Computed values

r2SCAN+rVV10 run on Nb4S9 (space group R3m), (0001) slab finished: surface energy = 0.11 J/m^2
r2SCAN run on CaLi4Mg2N6Si2 (space group C2/m) finished: formation energy per atom = -1.05 eV atom⁻¹
r2SCANh run on BiO40Ta8V7 (space group Cm) finished: density = 4.80 g/cm^3
r2SCAN+rVV10 run on Bi15Ni26S16 (space group P1) finished: bulk modulus B = 72 GPa
r2SCAN run on Bi2Ir (space group P21/c), (010) slab finished: surface energy = 0.85 J/m^2
r2SCAN run on PuNi3-type Ir3Y, neutral Ir vacancy defect, Ir-rich regime finished: E_f = 0.61 eV
r2SCAN run on LiSi7SnY7 (space group Pmmn) finished: average surface energy γ_avg of the Wulff particle = 0.54 J/m^2, relative area of the most exposed facet family in the Wulff construction = 66 %, equilibrium morphology flatness = 3.58, elongation of the equilibrium crystal habit = 1.24, ECS sphericity = 0.66, E_form (5 nm NP) = -0.676 eV atom⁻¹
r2SCAN run on LiMgMnIn13GaAs16 (space group P1), (10-1) surface finished: r2SCAN energy change on adsorption of H2O without dissociation = -0.79 eV